First-principles data

formula  symmetry  system  functional  density of states within about 0.4 eV of the Fermi energy [states/eV per atom]
Pd6 W1 Zn1  P4/mmm  neutral antisite palladium on the tungsten sublattice, simulation box of 32 atoms  HSEsol  0.407